First-principles data

* reaction SiH3Cl* → SiH2Cl* + H* on Co/Si-terminated CoSi(100) precovered with 1.9 (EtCp) per nm², slab cell with a surface area of 1.56 nm²: harmonic transition-state theory on optB88-vdW//rev-vdW-DF2 (remark: the same calculation in rev-vdW-DF2 missed its lab check on clean surfaces' barriers) log10 of the reverse rate constant in s⁻¹ at 300 °C, per site at unit coverages 9.9, log10 of the reactive sticking coefficient at 300 °C, neglecting site blocking by the layer 0.0
* reduction [V(NH3)(H2O)5]³⁺ + e⁻ = [V(NH3)(H2O)5]²⁺ in aqueous solution: r2SCAN-D4/SMD//B3LYP-D4 with 12 explicit outer waters (remark: the method's mean absolute error on like measurements is 0.30 V) standard reduction potential E° versus the standard hydrogen electrode -0.28 V